Q: What does DFT-HSE06 give for Hf3ZrN in Pm-3m?
A: The volume is 18.4 Å^3/atom.

Task: estimate the DFT-PBEsol result for MgScGa in P63/mmc, No. 194.
Answer: volume 18.8 Å^3/atom

Task: estimate the PET-OMat-S (machine-learned potential) result for RuCoCu2 in P4/mmm, No. 123.
Answer: volume 12.3 Å^3/atom

Q: What does DFT-PBEsol give for MnRuNiAl in F-43m, No. 216?
A: The volume is 12.4 Å^3/atom.

Task: estimate the DFT-r2SCAN result for Pd8Al2Sb in C2/m, No. 12.
Answer: volume 15.3 Å^3/atom

Q: What does PET-OMAD-S (machine-learned potential) give for HfTi2Al4 in I4/mmm?
A: The volume is 16.7 Å^3/atom.

Task: estimate the DFT-HSE06 result for CsTaAsPO8 in Cm, No. 8.
Answer: volume 17.9 Å^3/atom

Q: What does r2SCAN+D3(BJ) give for In3Ga2As5 in C2?
A: The volume is 25.7 Å^3/atom.

Task: estimate the SevenNet-l3i5+D3(BJ) (machine-learned potential) result for GeSSe in P21/c, No. 14.
Answer: volume 24.8 Å^3/atom

Q: What does DFT-PBEsol give for Sr4CaO5 in I4/m, No. 87?
A: The volume is 16.2 Å^3/atom.

Task: estimate the DFT-r2SCAN result for Mg2Cd3SeSTe3 in C2221, No. 20.
Answer: volume 31.2 Å^3/atom

Task: estimate the LAK result for Zr3Ni2PdAl3 in P-62m, No. 189.
Answer: volume 17.1 Å^3/atom